First-principles data

Crystal, Case, Functional, Remark, Nuclear quadrupole interaction constant C_Q(¹¹⁵In) [MHz]
InGaZnO4 in a low-density amorphous state at 5.53 g/cm³, "In atom (bonded to 5 O at 2.11 to 2.15 Å), quenched structure 6, no defects", HSE06 on r²SCAN geometries, "such values missed their lab check, which had only other elements; a learned potential made the glass", 197